At the DFT-r2SCAN level, RhIr2 (P-3m1) shows a ρ × λ (worst axis) of 5.10 ×10⁻¹⁶ Ω m². According to DFT-r2SCAN, Sr3In4Ga2 (C2/m) has a ρ × λ (worst axis) of 57.6 ×10⁻¹⁶ Ω m². According to DFT-r2SCAN, Na3Mn2CrSe6 (C2/m) has a ρ × λ (worst axis) of 93.6 ×10⁻¹⁶ Ω m² and a current spin polarization of 100 %. According to DFT-r2SCAN, Mn5Ru (Cmmm) has a ρ × λ (worst axis) of 36.2 ×10⁻¹⁶ Ω m². At the DFT-r2SCAN level, YFeSb2 (P4/nmm) shows a ρ × λ (worst axis) of 87.2 ×10⁻¹⁶ Ω m² and a current spin polarization of 34 %. According to DFT-r2SCAN, ZrAl5 (Cmmm) has a ρ × λ (worst axis) of 15.1 ×10⁻¹⁶ Ω m². According to DFT-r2SCAN, CuTi6N4 (Cmcm) has a ρ × λ (worst axis) of 25.6 ×10⁻¹⁶ Ω m². According to DFT-r2SCAN, NiPt5Ga2 (Pbam) has a ρ × λ (worst axis) of 23.8 ×10⁻¹⁶ Ω m² and a current spin polarization of -2 %. At the DFT-r2SCAN level, Co2Ir (Cmcm) shows a ρ × λ (worst axis) of 14.2 ×10⁻¹⁶ Ω m² and a current spin polarization of 13 %. According to DFT-r2SCAN, EuNi2Sb2 (I4/mmm) has a ρ × λ (worst axis) of 15.8 ×10⁻¹⁶ Ω m². According to DFT-r2SCAN, V15Au (Pmmm) has a ρ × λ (worst axis) of 21.3 ×10⁻¹⁶ Ω m² and a current spin polarization of -3 %. At the DFT-r2SCAN level, Zr2Pt9Cu (P4/mmm) shows a ρ × λ (worst axis) of 16.8 ×10⁻¹⁶ Ω m².